Formula	Space group	Theory	Remark	m_h* (harmonic average over directions) [m_0]
Ag2CdSeSiTe3	Cm, no. 8	HISS	doubtful	0.307
ordered Cd0.5Zn0.5SiAs2	I-4, no. 82	TPSS	-	0.173